crystal	case	method	remark	ground-state partial charge on C from Bader analysis [e]	Bader atomic charge q(C) in the core-hole final state, hole charge counted [e]	core-hole-induced increase in the adsorbate's Bader electron count (overestimates CT)
amorphous SiO2 with 4.1 OH per nm²	C atom (in CH3In; bonded to 3 H and In) of the adsorbed product of the step O-H* + O-InMe2* → (O)2InMe* + CH4 (earlier: InMe3 binds at O-H and loses Me as CH4), coverage 0.69 per nm²	r2SCAN on r2SCAN+rVV10 geometries	one small patch, and a learned potential made the glass; the surface is metastable, as it has a lower form; the product may have lower forms	-0.34	-1.22	0.23